DFT results

Q: What does r2SCAN give for Cu2AuIn4 [R-3m]?
A: The dip position in the reflection spectrum is 610 nm and the reflectivity at the dip is 75 %.

Q: What does r2SCAN give for Sc3NiAl2C [Fd-3m]?
A: The shear modulus G is 87.5 GPa, the Young's modulus (Y) is 212 GPa, the Poisson's ratio (μ) is 0.21, the crystal density is 3.91 g/cm3, the B is 122 GPa and the A_U is 0.02.

Q: What does r2SCAN give for Sc3Hf3TiN8 [R-3m]?
A: The ρλ along the worst axis is 25.7 ×10⁻¹⁶ Ω m².

Q: What does r2SCAN+rVV10 give for Cd4TeSe3 [Pmm2]?
A: The m_h* (∥ a) is 0.20 m_0, the hole effective mass along c is 1.1 m_0 and the hole eff. mass (b direction) is 45 m_0.

Q: What does r2SCAN give for Ba4NiGa3 [Pmm2]?
A: The ρλ along the worst axis is 94.9 ×10⁻¹⁶ Ω m².

Q: What does r2SCAN give for ScW2Mn9 [C2]?
A: The enthalpy of formation is 0.12 eV per atom.

Task: estimate the r2SCAN result for BaAg8As4 [I4/m].
Answer: first-neighbor distance r(Ag–As) 2.65 Å and first-neighbor distance r(Ba–As) 3.57 Å

Q: What does r2SCAN give for Sc5Pt4Si6 [Immm]?
A: The enthalpy of formation is -1.16 eV per atom.

Task: estimate the r2SCAN+rVV10 result for CaHgAl2Br8 [R-3].
Answer: average QTAIM atomic volume of Ca 14.1 Å^3, average QTAIM atomic volume of Hg 41.6 Å^3, average QTAIM atomic volume of Al 5.4 Å^3 and average QTAIM atomic volume of Br 39.2 Å^3

Task: estimate the r2SCAN+rVV10 result for RuI3Cl [Cmcm].
Answer: m*_DOS (electrons) 1.5 m_0, effective density of states for electrons at T = 300 K 4.7e+19 cm^-3, energy separation to the next conduction band of the same spin 0.00 eV, hole effective mass m_p* 1.4 m_0, effective hole mass for density of states calculations 2.5 m_0 and effective density of states in the valence band at 300 K 9.9e+19 cm^-3

Task: estimate the r2SCAN+rVV10 result for Rb2Ge2Se5 [C2/c].
Answer: Rb 4p orbital occupancy per atom 6.0, Rb 4p-band center vs. VBM (occupied states) -10.33 eV, Ge 4s orbital occupancy per atom 1.3, Ge 4s-band center vs. VBM (occupied states) -9.54 eV, Ge 4p orbital occupancy per atom 2.3 and Se 4p orbital occupancy per atom 4.6

Q: What does r2SCAN give for Ga2Al3 [R-3m]?
A: The C_abs/V of a small sphere in water (400–700 nm) is 1.9 μm²/μm³ and the C_abs/V of a small sphere in water (700–1350 nm) is 0.65 μm²/μm³.

Task: estimate the r2SCAN result for AgIn2Ga [P4/mmm].
Answer: Im ε_inter at ħω = 0.5 eV 90, Im ε_inter at ħω = 0.75 eV 79, Im ε_inter at ħω = 1 eV 89, Im ε_inter at ħω = 1.25 eV 50, Im ε_inter at ħω = 1.5 eV 40 and Im ε_inter at ħω = 2 eV 20

Q: What does r2SCAN+U give for chiolite-type Na5Fe3F14 [P4/mnc]?
A: The hole effective mass along c is 40 m_0.

Q: What does r2SCAN shifted to the HSE06 gap give for MgPoO3 [Pnma]?
A: The static refractive index n(0) is 2.28, the clamped-ion dielectric permittivity ε(∞) is 5.21, the n(589 nm) is 2.37, the Δn(λ → ∞) is 0.086, the optical anisotropy Δn (589 nm) is 0.098 and the ν_d is 21.

Task: estimate the r2SCAN result for Gd2Cu2Cd [P4/mbm].
Answer: net spin moment 3.09 μ_B/atom

Task: estimate the r2SCAN+rVV10 result for VSbSe3 [Pnma].
Answer: V magnetic moment 1.83 μB

Q: What does r2SCAN give for MnSb [Pmma]?
A: The shear modulus G is 27.1 GPa, the Young's modulus (Y) is 67.5 GPa, the Poisson's ratio (μ) is 0.24, the crystal density is 6.65 g/cm3, the B is 43.2 GPa and the A_U is 0.55.
Experimentally, MnSb (hexagonal, P63/mmc) has a density of 6.71 g/cm³.

Q: What does HSE06 give for La2GeMoO8 [I-4]?
A: The calculated E_g is 3.92 eV.

Task: estimate the r2SCAN+rVV10 result for LiSn2SbTe4 [P2/m].
Answer: EFG tensor eigenvalue V_zz for Li 0.01 ×10²¹ V/m², EFG tensor eigenvalue V_zz for Sb -2.40 ×10²¹ V/m², electric field gradient asymmetry η at the antimony nucleus 0.40, magnitude of C_Q(Sb) 31.5 MHz and frequency of the uppermost Sb NQR line 9.19 MHz

Q: What does r2SCAN+rVV10 give for C14H17N3O4 [P-1]?
A: The C 2p orbital occupancy per atom is 2.6, the C 2p-band center vs. VBM (occupied states) is -5.21 eV, the H 1s orbital occupancy per atom is 0.6, the H 1s-band center vs. VBM (occupied states) is -5.75 eV, the O 2p orbital occupancy per atom is 4.4 and the O 2p-band center vs. VBM (occupied states) is -4.35 eV.

Q: What does r2SCAN+U give for CsCuAlF6 [Pnma]?
A: The mean Bader charge on cesium atoms is 0.94 e, the mean Bader charge on copper atoms is 1.48 e, the mean Bader charge on aluminum atoms is 2.64 e and the mean Bader charge on fluorine atoms is -0.84 e.

Task: estimate the r2SCAN result for Sr2Cu5Ga4 [Fmmm].
Answer: average QTAIM atomic volume of Sr 19.2 Å^3, average QTAIM atomic volume of Cu 17.6 Å^3 and average QTAIM atomic volume of Ga 19.0 Å^3

Task: estimate the r2SCAN result for MgTiCu4Zn2 [P4/mmm].
Answer: enthalpy of formation -0.12 eV per atom

Task: estimate the r2SCAN result for Ba2AlNbS6 [R-3m].
Answer: Ba 5p orbital occupancy per atom 6.0, Ba 5p-band center vs. VBM (occupied states) -12.83 eV, Al 3p orbital occupancy per atom 1.8, Nb 4d orbital occupancy per atom 3.8, S 3p orbital occupancy per atom 4.9 and S 3p-band center vs. VBM (occupied states) -2.56 eV

Task: estimate the r2SCAN result for CuGe12Si16P3 [P1].
Answer: bulk modulus B 86 GPa

Task: estimate the r2SCAN result for La6CoNiAg2 [R-3].
Answer: volume per atom 29.7 Å³/atom

Q: What does HSE06 give for RhSnS3 [P21/m]?
A: The calculated E_g is 0.00 eV.

Q: What does r2SCAN give for Ga2Sn [Fd-3m]?
A: The Im ε_inter at ħω = 3 eV is 4.2 and the Im ε_inter at ħω = 5 eV is 0.97.

Q: What does r2SCAN give for LaNiAl3 [Pnma]?
A: The volume per atom is 18.7 Å³/atom.

Task: estimate the r2SCAN result for PdAg [I41/amd].
Answer: mean ε2 over 800–2500 nm (interband only, no Drude term) 26

Task: estimate the r2SCAN result for SrGe3 [I4/mmm].
Answer: strontium 4d density of states at the Fermi energy per eV per strontium atom 0.27, germanium 4s density of states at the Fermi energy per eV per germanium atom 0.053 and germanium 4p density of states at the Fermi energy per eV per germanium atom 0.35